Calculations on the AlCa$_{2}$Rh(11$\bar{2}$0) surface in R3m (8.4-Å-thick slab) with PET-OMAD-S (machine-learned potential) yield an E$_{surf}$ of 0.81 J m⁻².
Calculations on Te$_\text{P}$ (9-fold site) in IrPTi in P31m (substitution level 1/9) with SCAN (remark: doubtful: it includes the strain energy of another functional's geometry) yield a substitutional energy of 2.73 eV.
With LDA, we obtain for the Hf$_{2}$Sb(001) surface in I4/mmm (18.9-Å-thick slab) a work function Φ of 4.29 eV.
With PBEsol, we obtain for Au$_{2}$Ga$_{2}$Sn in P6$_{3}$/mmc a density of electronic states g(E) within roughly 0.4 eV on either side of the Fermi level of 0.317 states/eV per atom.
Calculations on Cl$_\text{Se}$ (site 2 of 3) in Ge$_{4}$SSe$_{3}$ in Pc (substitution level 1/12) with r2SCAN+rVV10 yield a lattice parameter a of 5.784 Å, a cell parameter along the b axis of 11.00 Å, a unit cell dimension c of 5.771 Å, a mean dopant–neighbour distance over the 3 closest atoms of 2.780 Å and a relative change in mean atomic volume of -1.944 %.
With PBEsol, we obtain for Bi$_{2}$Ca$_{4}$O$_{2}$Sr in Pmm2 an E$_{form}$ of -1.82 eV/atom.
Calculations on the GaLaNi$_{2}$(10$\bar{1}$0) surface in P6$_{3}$/mmc (3.6-Å-thick slab) with PBEsol yield a density of electronic states g(E) within roughly 0.2 eV on either side of the Fermi level of 0.830 states/eV per atom.
Calculations on Au$_\text{Rh}$ in CoRh$_{4}$V$_{4}$ in I4/mmm (substitution level 1/12) with r2SCAN+SOC yield a density of electronic states g(E) within roughly 0.4 eV on either side of the Fermi level of 1.035 states/eV per atom.
With r2SCAN+SOC, we obtain for the CuIrMg$_{3}$(010) surface in Cmcm (16.4-Å-thick slab) a density of electronic states g(E) within roughly 0.2 eV on either side of the Fermi level of 0.358 states/eV per atom.
With r2SCAN+rVV10, we obtain for the Fe$_{2}$GaTi$_{3}$(101) surface in P4/mmm (8.3-Å-thick slab) a calculated E$_{g}$ of 0.00 eV.
With HSE06, we obtain for Sb$_\text{Al}^{×}$ in Al$_{2}$BiO$_{8}$Sb in Cmmm (pure-element reservoirs, 24-atom supercell) (remark: doubtful: it includes the strain energy of another functional's geometry) a ΔE$_{f}$ of 5.58 eV.
Calculations on a sheet of PbAt2 in P63mc (4 layers) with LDA yield an ionisation energy of 5.99 eV.
With PET-OMat-S+D3(BJ) (machine-learned potential), we obtain for a neutral Se interstitial in Y3CuSiSe7 in P63 (24-atom cell, from the pure elements) a ΔE$_{f}$ of 1.91 eV.
Calculations on N$_\text{C}$ (next to 3 Mo and 1 Ta) in C$_{3}$MoSiTa in P3m1 (substitution level 1/12) with r2SCAN+SOC (remark: doubtful: the average over energy may be far from the value at the Fermi level itself, and can even change the other way) yield a density of electronic states g(E) within roughly 0.4 eV on either side of the Fermi level of 0.395 states/eV per atom.
With PET-OMat-S (machine-learned potential), we obtain for the (11-20) surface of TlGeSbBr6 in P312 (10.7 Å film) an E$_{surf}$ of 0.10 J m⁻².
With HSE06, we obtain for Ta$_\text{Y}$ in A-type yttria (substitution level 1/18) a calculated largest gap near E$_{F}$ of 3.285 eV, a calculated energy separation between the highest filled and lowest empty states of 0.644 eV, a net spin magnetisation per cell of 2 μ_B and a largest atomic spin magnetic moment of 1.216 μ_B. Experimentally, undoped Y2O3 (Ia-3) has a band gap of 5.6 eV (approximate value).
With HSE06, we obtain for the I$_{5}$Na$_{4}$Rb(010) surface in C2/m (4.6-Å-thick slab) a calculated E$_{g}$^dir of 4.497 eV.
With BEEF-vdW, we obtain for Mg substituting for Ag (13-fold site) in Ag2Cu3 in P4/nmm (1 in 16) a density of electronic states g(E) within roughly 0.4 eV on either side of the Fermi level of 0.303 states/eV per atom.
Calculations on Cd$_\text{Sn}$ (6-fold site) in Co$_{3}$Sn$_{2}$ in C2/m (substitution level 1/12) with PBEsol (remark: doubtful: it relaxed to a cell whose proportions differ from the given one's by over 8%) yield a density of electronic states g(E) within roughly 0.4 eV on either side of the Fermi level of 1.266 states/eV per atom, a DOS spin polarization near E$_{F}$ of -41.42 %, a net spin magnetisation per cell of 9.942 μ_B and a largest atomic spin magnetic moment of 1.044 μ_B.
Calculations on Sc4PAsSb2 in P2/m with r2SCAN yield a lattice parameter a of 6.852 Å, a cell parameter along the b axis of 3.951 Å and a unit cell dimension c of 6.993 Å.
With PBEsol+DMFT, we obtain for Ti8AgAuGa6 in I4/mmm a largest long-lived d-shell local moment in the paramagnetic state of 0.310 μ_B, a highest instantaneous on-site magnetic moment of the d electrons of 1.679 μ_B and a quasiparticle mass enhancement of 1.298.
Calculations on NbSi$_{6}$TaW in Fmm2 with r2SCAN yield a lattice parameter a of 4.605 Å, a cell parameter along the b axis of 8.032 Å and a unit cell dimension c of 13.79 Å.
With TPSS, we obtain for Cd$_{2}$CsKP$_{2}$ in P$\bar{3}$m1 an electron band mass of 0.05 m0.
Calculations on the Ga$_{2}$STe$_{2}$(100) surface in Imm2 (8.2-Å-thick slab) with HSEsol+SOC (remark: doubtful: it includes the strain energy of another functional's geometry) yield an E$_{surf}$ of 0.35 J m⁻².
With HSE06, we obtain for the (10-11) surface of SrOs2O6 in P-31m (13.6 Å film) (remark: doubtful) a work function Φ of 4.42 eV.
With HSE06, we obtain for Br$_\text{S}$ (5-fold site) in Mn$_{2}$S$_{4}$Sn in Cmmm (substitution level 1/16) (remark: doubtful: it includes the strain energy of another functional's geometry) a substitutional energy of 0.58 eV.
Calculations on the (110) surface of TaPt in P4/nmm (7.1 Å film) with HSE12s (remark: doubtful) yield a density of electronic states g(E) within roughly 0.2 eV on either side of the Fermi level of 0.579 states/eV per atom.
With LDA, we obtain for a film with its surfaces parallel to the (110) planes of PdSc (thickness of about 9 Å, with substitution of the outermost Sc by Zr) a calculated E$_{g}$ of 0.00 eV.
Calculations on Co$_{2}$Ge$_{3}$Si in Aem2 with TASK yield a density of electronic states g(E) within roughly 0.4 eV on either side of the Fermi level of 0.328 states/eV per atom.
Calculations on V$_\text{Ag}^{×}$ (site 2 of 3) in Ag$_{5}$F$_{6}$ in C2/m (33-atom simulation cell) with LDA yield a density of electronic states g(E) within roughly 0.4 eV on either side of the Fermi level of 0.493 states/eV per atom.
With OFR2, we obtain for Pd$_\text{Ga}^{×}$ (4-fold site) in AuGa$_{2}$PdSr in Cmme (30-atom simulation cell) a density of electronic states g(E) within roughly 0.4 eV on either side of the Fermi level of 0.488 states/eV per atom.
Calculations on CuNiTi$_{4}$ in P4/mmm with PBEsol yield a volume per atom of 14.5 Å3/atom.